DFT results

Calculations on the (11-20) surface of CoNiSi2As2 [R3m] (4.1 Å film) with DFT (PBE) yield an E_vac − EF of 4.75 eV. Calculations on Ni replacing Co (Ni_Co) in Mn2FeCo [P4mm] (12.5% Ni-doped) with DFT (PBE) yield a density of states within about 0.4 eV of the Fermi energy of 1.089 states/eV per atom, a near-EF spin polarization of 31.39 %, a total magnetic moment per cell of 54 μB and a largest atomic spin magnetic moment of 2.613 μB. Calculations on Bi replacing Si (Bi_Si) in vanadium disilicide [P3_112] (site fraction 1/18) with DFT (r2SCAN) yield a density of states within about 0.4 eV of the Fermi energy of 0.447 states/eV per atom. With DFT (PBE), we obtain for the PtNiSi2(100) surface [Pmn2_1] (3.5 Å thick) a mean NN distance of 2.249 angstrom, a film thickness t from the outermost nuclear positions of 1.800 angstrom and a minimum interatomic distance of 2.202 angstrom.